DFT results

(0 0 1)-oriented Ga$_2$RuCa surface in Pnma, No. 62, slab thickness = 8.8 Å; HISS (remark: doubtful: it includes the strain energy of another functional's geometry); γ$_{surf}$: 1.33 J/m^2
(1 1 0)-oriented GaRu$_2$W surface in P4/mmm, No. 123, slab thickness = 8.4 Å; r2SCAN+SOC; density of states within about 0.2 eV of the Fermi energy: 0.699 states/eV per atom
A15 PdTi$_3$, vanadium substituting for titanium, 1 out of 24; BEEF-vdW; density of states within about 0.4 eV of the Fermi energy: 1.337 states/eV per atom
ZnHgSe$_2$ in Pmn2$_1$, No. 31; GGA-PBEsol; a: 4.135 Å; b: 8.332 Å; lattice constant c: 5.885 Å
UAg$_{2}$Tl$_{2}$Se$_{4}$(010) surface in C2/m, #12, 8.3 Å film; BEEF-vdW; WF: 4.47 eV
(11$\bar{2}$0)-oriented Pt$_2$YBaP$_2$ surface in P$\bar{3}$m1, No. 164, slab thickness = 8.2 Å; HSE06 (remark: doubtful: it includes the strain energy of another functional's geometry); γ$_{surf}$: 1.14 J/m^2
SnMg$_2$SiP$_4$ in I$\bar{4}$, No. 82, germanium substituting for tin, 1 out of 8; evGW0@PBEsol; theoretical maximum gap around the Fermi energy: 2.212 eV; theoretical highest occupied to lowest unoccupied eigenvalue gap: 2.212 eV
GaCu$_2$Mn in P4/mmm, No. 123, neutral copper-on-manganese antisite defect, 32-atom supercell, elemental reference states; r2SCAN+rVV10; formation energy E$_f$: 0.35 eV
Ru$_4$WV$_5$ in P4/mmm, No. 123; SevenNet-l3i5 (machine-learned potential); average volume per atom: 13.9 A^3/atom
Nb4GeC2Sb in P-6m2; HSE06; theoretical band-gap energy: 0.00 eV
HgLi$_2$HF$_6$ in C2/m, No. 12, neutral fluorine monovacancy (next to 1 Hg and 2 Li), 30-atom supercell, elemental reference states; vdW-DF2 (remark: doubtful: it includes the strain energy of another functional's geometry); formation energy E$_f$: 0.99 eV
Ta$_3$B$_4$ in Immm, No. 71; GGA-PBEsol; density of states within about 0.4 eV of the Fermi energy: 0.269 states/eV per atom
Ga$_4$Cu$_2$YCa in Amm2, No. 38; HSE06 (remark: doubtful: it includes the strain energy of another functional's geometry); formation energy per atom: -0.48 eV per atom
CuYSrSe$_3$ in Cmcm, No. 63, lead substituting for copper, 1 out of 6; r²SCAN; energy of substitution: 3.10 eV
(1 0 0)-oriented MnCd$_4$S$_4$Se surface in I$\bar{4}$, No. 82, slab thickness = 13.8 Å; GGA-PBEsol; electron affinity (EA): 4.79 eV
ZnCaBa in P4/mmm, No. 123, strontium substituting for barium, doped with 12.5% strontium; GGA-PBEsol; density of states within about 0.4 eV of the Fermi energy: 0.913 states/eV per atom
Hg$_4$MgTe$_5$ in Cm, No. 8, bismuth substituting for tellurium (site 5 of 5), 1 out of 15; r2SCAN+D3(BJ)+SOC (remark: doubtful: it includes the strain energy of another functional's geometry); energy of substitution: 1.42 eV
(0 1 0)-oriented Sn$_4$CuNiCa$_2$ surface in Amm2, No. 38, slab thickness = 8.7 Å; BEEF-vdW; theoretical band-gap energy: 0.00 eV
Zn$_3$Hg$_2$Ca$_2$S$_7$ in Cm, No. 8; HSE06; average volume per atom: 24.5 A^3/atom
Sn3GeSi2N8 in R3m, neutral N vacancy (next to 1 Ge), 28-atom cell; r²SCAN; theoretical maximum gap around the Fermi energy: 0.389 eV; theoretical highest occupied to lowest unoccupied eigenvalue gap: 0.000 eV
IrPt3 in Pm-3m, Ni substituting for Ir, 1 in 8; HSE06; density of states within about 0.4 eV of the Fermi energy: 1.052 states/eV per atom
Ti$_8$CN$_3$ in P$\bar{4}$m2, No. 115, boron substituting for nitrogen (site 1 of 2), 1 out of 6; MACE-MPA-0 (machine-learned potential); energy of substitution: 3.06 eV
Sn$_4$CuCo, film with its surfaces parallel to the (11$\bar{2}$0) planes, parent-cubic {110} orientation, thickness of about 9 Å, with replacement of the outermost tin by indium; GGA-PBEsol; WF: 4.31 eV
SmScSi in I4/mmm; HSE12s; net magnetic moment μ: 2.00 Bohr magnetons per atom
MoW$_3$Ta$_2$N$_6$ in P3m1, No. 156, neutral tantalum-on-molybdenum antisite defect, 48 atoms per supercell; HISS; density of states within about 0.4 eV of the Fermi energy: 0.408 states/eV per atom
Al$_2$Ga$_2$In$_3$As$_7$ in I$\bar{4}$m2, No. 119, neutral aluminum monovacancy, 28-atom supercell, elemental reference states; PET-OMAD-S (machine-learned potential); formation energy E$_f$: 3.47 eV
AlFe$_6$Ge in P$\bar{6}$m2, No. 187, neutral germanium-on-iron antisite defect (site 2 of 2), 24 atoms per supercell; OFR2; density of states within about 0.4 eV of the Fermi energy: 0.692 states/eV per atom; spin polarization ratio near the Fermi energy: -28.25 %; total spin magnetic moment of the cell: 37.74 Bohr magnetons; maximum local spin moment: 2.332 Bohr magnetons
AgGaOS in P21/c, (001) surface, 5.8 Å film; r²SCAN; electron affinity (EA): 3.98 eV
CuCaP$_2$ in Cmcm, No. 63; MACE-MPA-0 (machine-learned potential) (remark: without LO-TO splitting); maximum zone-center phonon frequency (no LO-TO splitting): 264 cm-1
B2 RuV in Pm$\bar{3}$m, No. 221, tungsten substituting for vanadium, 1 out of 16; PET-OMat-S (machine-learned potential); energy of substitution: 0.93 eV
(0 0 1)-oriented TlCl surface in Fm$\bar{3}$m, No. 225, slab thickness = 19.0 Å; LDA; electron affinity (EA): 3.15 eV
α-GaAgO$_2$ in R$\bar{3}$m, No. 166, selenium substituting for silver, 1 out of 7; r2SCAN+D3(BJ)-ATM; theoretical highest occupied to lowest unoccupied eigenvalue gap: 0.000 eV